Computed values

γ-silver tungstate was studied in r²SCAN, where its rigidity modulus equals 11 GPa and its modulus of elasticity equals 31 GPa. Within r²SCAN, KCuScTe₃ (Cmcm, no. 63) is found to have a rigidity modulus of 12 GPa and a modulus of elasticity of 30 GPa. Ti₂VO₄ (C2/c, no. 15) was studied in r2SCAN+U, where its rigidity modulus equals 53 GPa and its modulus of elasticity equals 144 GPa. Ni₁₄GaSn (P4/mmm, no. 123) was studied in r²SCAN, where its rigidity modulus equals 89 GPa and its modulus of elasticity equals 232 GPa. Co₃S₈ (R-3, no. 148) was studied in r²SCAN, where its rigidity modulus equals 67 GPa and its modulus of elasticity equals 164 GPa. Within r²SCAN, BaZn2(PO4)2 (P21/c) is found to have a rigidity modulus of 23 GPa and a modulus of elasticity of 62 GPa. SrPrCoO₄ (I4mm, no. 107) was studied in r2SCAN+U, where its rigidity modulus equals 99 GPa and its modulus of elasticity equals 248 GPa. MnFe₂Ga₃ (P4/mmm, no. 123) was studied in r²SCAN, where its rigidity modulus equals 67 GPa and its modulus of elasticity equals 170 GPa. Co₅Ru₃ (Cmmm, no. 65) was studied in r²SCAN, where its rigidity modulus equals 89 GPa and its modulus of elasticity equals 232 GPa. Within r²SCAN, Ba₃PtSb₂ (Pnma, no. 62) is found to have a rigidity modulus of 18 GPa and a modulus of elasticity of 46 GPa. Within r²SCAN, SrBON (P2₁/c, no. 14) is found to have a rigidity modulus of 40 GPa and a modulus of elasticity of 103 GPa. Ba4TiSn3Si12O36 (P312) was studied in r²SCAN, where its rigidity modulus equals 56 GPa and its modulus of elasticity equals 146 GPa.